LAK on r2SCAN geometries run on a-InGaZnO₄, Zn atom (neighbours O at 1.89, 1.96 and 2.11 Å; H at 1.59 Å; nearest metal Ga at 2.92 Å; 1.59 Å from the defect) at interstitial H (charge -1; as H on metal; nearest metals Zn at 1.6 Å, In at 1.9 Å, Zn at 2.6 Å, Ga at 3.0 Å and In at 3.3 Å) (remark: such values missed their lab check; a learned potential made the glass; usually not the lowest form at this charge) finished: QCC C_Q for Zn-67 = 26.2 MHz, EFG asymmetry parameter η = 0.87